Computed values

Within r2SCAN+U, the plutonium titanium fluoride PuTiF7 (space group P21) is found to have a mean Bader charge on plutonium atoms of 2.43 e, a mean Bader charge on titanium atoms of 2.60 e and a mean Bader charge on fluorine atoms of -0.72 e. Within r2SCAN+rVV10, C10H8AgN2O10V4 (space group P-1) is found to have a mean Bader charge on silver atoms of 0.62 e, a mean Bader charge on vanadium atoms of 2.24 e, a mean Bader charge on carbon atoms of 0.21 e, a mean Bader charge on oxygen atoms of -0.99 e, a mean Bader charge on nitrogen atoms of -1.31 e and a mean Bader charge on hydrogen atoms of 0.11 e. Within r2SCAN+U, U2Rb3Ge2O11 (space group P21/c) is found to have a mean Bader charge on rubidium atoms of 0.89 e, a mean Bader charge on uranium atoms of 2.98 e, a mean Bader charge on germanium atoms of 2.45 e and a mean Bader charge on oxygen atoms of -1.23 e. Ca3Zn7Ga4 intermetallic (space group C2/m) was studied in r²SCAN, where its mean Bader charge on calcium atoms equals 1.35 e, its mean Bader charge on zinc atoms equals -0.28 e and its mean Bader charge on gallium atoms equals -0.53 e. the cesium silver mercury chloride Cs2Ag2HgCl6 (space group R-3m) was studied in r2SCAN+rVV10, where its mean Bader charge on cesium atoms equals 0.89 e, its mean Bader charge on silver atoms equals 0.52 e, its mean Bader charge on mercury atoms equals 0.95 e and its mean Bader charge on chlorine atoms equals -0.63 e. Within r²SCAN, the terbium rhodium boride TbRh3B2 (space group P6/mmm) is found to have a mean Bader charge on terbium atoms of 1.63 e, a mean Bader charge on rhodium atoms of -0.48 e and a mean Bader charge on boron atoms of -0.10 e. Within r²SCAN, the cesium sodium hafnium oxide CsNaHfO3 (space group Cmcm) is found to have a mean Bader charge on cesium atoms of 0.81 e, a mean Bader charge on sodium atoms of 0.88 e, a mean Bader charge on hafnium atoms of 2.53 e and a mean Bader charge on oxygen atoms of -1.41 e. Within r2SCAN+rVV10, the lithium scandium protactinium telluride Li2ScPaTe4 (space group P2/m) is found to have a mean Bader charge on lithium atoms of 0.90 e, a mean Bader charge on scandium atoms of 1.64 e, a mean Bader charge on protactinium atoms of 1.74 e and a mean Bader charge on tellurium atoms of -1.30 e. Within r²SCAN, SrGa2 (space group Imma) is found to have a mean Bader charge on strontium atoms of 1.30 e and a mean Bader charge on gallium atoms of -0.65 e. Ta3Al2C (space group P4132) was studied in r²SCAN, where its mean Bader charge on tantalum atoms equals 0.63 e, its mean Bader charge on aluminum atoms equals 0.03 e and its mean Bader charge on carbon atoms equals -1.97 e. Within r²SCAN, Ti5AuSb3 (space group P63/mcm) is found to have a mean Bader charge on titanium atoms of 1.13 e, a mean Bader charge on gold atoms of -1.22 e and a mean Bader charge on antimony atoms of -1.48 e. Within r²SCAN, Ac2AsH2Cl (space group P-3m1) is found to have a mean Bader charge on actinium atoms of 1.97 e, a mean Bader charge on arsenic atoms of -1.72 e, a mean Bader charge on hydrogen atoms of -0.69 e and a mean Bader charge on chlorine atoms of -0.84 e.